Calculated properties

HSE06@PBE gives a sheet of W2Se3Te (remark: doubtful) an ionisation energy of 5.32 eV. PBE+SOC gives a sheet of GaS (+1.5% uniaxial strain in its plane, at right angles to a shortest lattice vector, other dimensions held) an ionisation energy of 6.22 eV. r2SCAN+D3(BJ) gives an ultrathin sheet of BiSbSeTe2 (remark: doubtful) an ionisation energy of 5.39 eV. HSE06@PBE gives a sheet of Zn2PBr (-0.75% uniaxial strain along a shortest lattice vector) (remark: doubtful) an ionisation energy of 4.79 eV. DFT (PBEsol) predicts that an ultrathin sheet of BiSb5Se9 has an ionisation energy of 5.48 eV. DFT (PBE) gives a sheet of MoSeS (remark: doubtful) an ionisation energy of 5.46 eV. HSE06@PBE predicts that an ultrathin sheet of BiSbTe3 has an ionisation energy of 5.32 eV. r2SCAN meta-GGA predicts that an ultrathin sheet of ZrSnS4 (+1.6% uniaxial strain in its plane, at right angles to a shortest lattice vector) has an ionisation energy of 6.91 eV.